With optB88-vdW//rev-vdW-DF2, we obtain for the step in which adsorbed CH$_3$ and adsorbed O react to give adsorbed CH$_2$ and adsorbed OH on Ru(10-15) (remark: the same calculation in rev-vdW-DF2 missed its lab check) an E$_a$ relative to separately adsorbed reactants of 1.53 eV.